Simulation summary

When an In atom (bonded to 5 O; 3.20 Å from the defect) at an O vacancy holding one H (charge -1; as H on metal; the missing O was bonded to 1 In, 1 Ga and 1 Zn; nearest metals In at 1.6 Å, Ga at 1.7 Å, Zn at 2.5 Å, Zn at 2.7 Å and Ga at 3.7 Å) in amorphous InGaZnO4 is calculated with LAK on r2SCAN geometries (remark: such values missed their lab check, which had only other elements; a learned potential made the glass; metals trap two of the electrons, and in HSE06 such forms are almost never as stable as charge +1), the ¹¹⁵In nuclear quadrupole coupling constant (C_Q) is -222 MHz.